First-principles data

At the WC level, a neutral Hg vacancy in BaHgSnS4 (space group Ama2) (28-atom cell, from the pure elements) (remark: doubtful: it includes the strain energy of another functional's geometry) shows a formation enthalpy of 3.2 eV.
According to PBEsol, the neutral O vacancy (Vac_O) (site 3 of 3) in Hf3VO8 (space group C2/m) (36 atoms/cell) has a density of states within about 0.4 eV of the Fermi energy of 0.300 states/eV per atom, a spin polarization near the Fermi level of 99.69 %, a total spin magnetic moment of the cell of 5 Bohr magnetons and a maximum site-projected spin moment of 1.332 Bohr magnetons.
According to HSE06, the (11-20) facet of NiAgCu2Al6 (space group P3m1) (4.1 Å slab) has a density of states within about 0.2 eV of the Fermi energy of 0.278 states/eV per atom.
According to r2SCAN, Rh substituting for Ir in Mg4IrZn (space group I4/m) (1 in 10) has a unit-cell edge length a of 6.462 angstrom, a unit-cell parameter c of 10.99 angstrom, a doped-site bond distance d_avg, averaged over the 10 nearest neighbours of 2.698 angstrom and a relative change in volume per atom of -0.033 %.
At the HSE06 level, Ba4Au3 (space group C2/m) shows a computed band-gap energy of 0.0 eV.
At the r2SCAN level, Hf2Ir2CoNiAl2 (space group P-4m2) shows a net magnetic moment μ of 0.2 μB/atom.
According to r2SCAN, vanadium substituting for Mn in MnFeCo3Ni3 (space group Pmmm) (1 out of 4) (remark: doubtful) has an energy of substitution of 0.0 eV.
At the HSE03 level, Ti2CoNiSi2 (space group Pmc21) (remark: doubtful: the average over energy may be far from the value at the Fermi level itself, and can even change the other way) shows a density of states within about 0.4 eV of the Fermi energy of 0.536 states/eV per atom.
At the r2SCAN+D3(BJ) level, a neutral interstitial O atom (O_i) in Sn3PtS4Se4 (space group Pm) (24 atoms per supercell, pure elements as reference) shows a formation enthalpy of -1.1 eV.
According to r2SCAN, the (010) surface of ZrTiN (space group C2/m) (4.7 Å film) has a density of states within about 0.2 eV of the Fermi energy of 0.751 states/eV per atom.
According to r2SCAN, Pt2FeNi2Si2 (space group C2/m) has a volume per atom of 13 Å³/atom.
According to PBEsol, a neutral Ti vacancy (13-fold site) in Ti4FeZn (space group P4/mmm) (24-atom cell) has a density of states within about 0.4 eV of the Fermi energy of 1.045 states/eV per atom.
According to HSE06, In substituting for Ge (In_Ge) in melilite-type Ba2MgGe2O7 (1 out of 4) has a computed max. energy gap near E_F of 3.820 eV, a computed energy gap between occupied and unoccupied states of 0.629 eV, a total spin magnetic moment of the cell of 1 Bohr magnetons and a maximum site-projected spin moment of 0.610 Bohr magnetons.
According to LDA, AgCuAlInTe4 (space group I-4) has a volume per atom of 29 Å³/atom.
According to r2SCAN+SOC, ScAu2Si (space group Cmcm) (remark: doubtful: it includes the strain energy of another functional's geometry) has an E_form of -0.6 eV per atom.
According to r2SCAN, In substituting for Zn (site 1 of 2) in CdZn3S4 (space group P-4m2) (1 in 12) has a unit-cell edge length a of 3.918 angstrom, a unit-cell parameter c of 11.20 angstrom, a doped-site bond distance d_avg, averaged over the 4 nearest neighbours of 2.581 angstrom and a relative change in volume per atom of 2.835 %.